Computed values

- InSnSb (P6_3mc): r²SCAN-L DOS within ~0.4 eV of E_F 0.398 states/eV per atom
- K3AuSe2 (R-3c), neutral missing K atom (v_K), 24-atom host supercell, chemical potentials taken from the elemental phases: rMS-RPBEl (remark: doubtful: it includes the strain energy of another functional's geometry) defect formation energy 2.68 eV
- ZrMo2SiC4 (P3m1), (11-20) surface, 6.8 Å film: GGA-PBEsol surface energy per unit area 2.19 J/m2
- Y2Pt3ZnGa4 (P-4m2), neutral Zn-on-Y antisite defect (Zn_Y), calculated in a cell of 30 atoms: BEEF-vdW DOS within ~0.4 eV of E_F 0.483 states/eV per atom
- YAgS2 (C2): TASK electron band mass 0.51 m_e
- MoVS3Se (Cm): HSE06+D3(BJ) calculated electronic band gap 0.00 eV
- (1 0 0) La3FeC3 surface (Cmcm), 8.6 Å slab: r2SCAN meta-GGA (remark: doubtful) surface energy per unit area 1.30 J/m2
- Al2CO (I-42d): r2SCAN meta-GGA average volume per atom 11.1 Å3/atom
- SrLaFeSnO6 (Pc): HSE06 hybrid DFT (remark: not the ground state) a 5.627 Å, b-axis lattice constant 5.675 Å, c 9.748 Å
- MgLa2Al (P4/mmm): r²SCAN+SOC DOS within ~0.4 eV of E_F 0.762 states/eV per atom
- (0 0 1) Nb2VC2 surface (C2/m), 16.5 Å slab: HSE06 hybrid DFT work function φ 3.04 eV
- Ti6Sn2Pt (P-62m): r2SCAN meta-GGA enthalpy of formation -0.49 eV/atom
- (11-20) CaPtAs surface (P-6m2), 4.2 Å slab: DFT-LDA work function φ 3.85 eV
- ScNi2Ag (P4/mmm), substitutional Lu impurity at the Sc site (Lu_Sc), with 12.5% lutetium: v2-sregTM (remark: doubtful: differences from other cells or methods may come from unequal k-meshes, smearings or other settings) DOS within ~0.4 eV of E_F 0.422 states/eV per atom
- Nb16ZrV (C2/m): GGA-PBEsol DOS within ~0.4 eV of E_F 1.432 states/eV per atom, mixing energy relative to Nb8V and Nb8Zr in the I4/mmm structure 11.38 meV per atom
- (0 1 0) Hf3ZrC2N2 surface (C2/m), 4.9 Å slab: HSE06 hybrid DFT (remark: doubtful: it includes the strain energy of another functional's geometry) surface energy per unit area 3.60 J/m2
- MgYPd4Sn2 (R-3m), (10-10) surface, 5.3 Å film: r2SCAN meta-GGA DOS within ~0.2 eV of E_F 0.454 states/eV per atom
- D022 TiAl3 (I4/mmm), Cu substituting for Al (site 1 of 2), 1 in 27: HSE06 hybrid DFT energy of substitution 1.22 eV
- (11-20) MoAs surface (P-6m2), 6.6 Å slab: GGA-PBEsol DOS within ~0.2 eV of E_F 0.823 states/eV per atom
- (1 0 0) ordered In0.8Al0.2As surface (I-4), 9.5 Å slab: HSE06 hybrid DFT ionization energy 4.91 eV
- SrCoRh4P2 (Immm): GGA-PBEsol B_0 178 GPa
- HfTaAl4 (F-43m): r2SCAN meta-GGA DOS within ~0.4 eV of E_F 0.437 states/eV per atom
- HfZrMoZn (F-43m): optB86b-vdW (remark: doubtful: it includes the strain energy of another functional's geometry) enthalpy of formation -0.13 eV/atom
- chalcopyrite CuInSe2, substitutional Be impurity at the Cu site (Be_Cu), with 25% beryllium: HSE06 hybrid DFT calculated widest gap in the density of states around E_F 0.456 eV, calculated E_gap (HOMO-LUMO) 0.000 eV; vs experimental value: undoped CuInSe2 (chalcopyrite, I-42d): band gap = 0.98 eV